Simulation summary

We ran r2SCAN+rVV10 on a P63/mmc Ti(10-10)/Fm-3m BaS(100) stack and found that its closest atomic contact across the interface is 2.44 Å and its interface dipole barrier is 1.86 eV.
We ran r2SCAN+rVV10 on P63/mmc Ti(10-10) on C2/m Ga2O3(100) and found that its closest atomic contact across the interface is 1.98 Å and its interface dipole barrier is -0.258 eV.
When a P63/mmc Sm(0001)/Fm-3m CaSe(100) stack is calculated with r2SCAN+rVV10, the closest atomic contact across the interface is 2.95 Å and the interface dipole barrier is 1.00 eV.
We ran r2SCAN+rVV10 on a P63/mmc Tm(0001)/P63mc AlN(10-10) stack, coincidence cell 3 and found that its closest atomic contact across the interface is 2.40 Å and its interface dipole barrier is 0.0530 eV.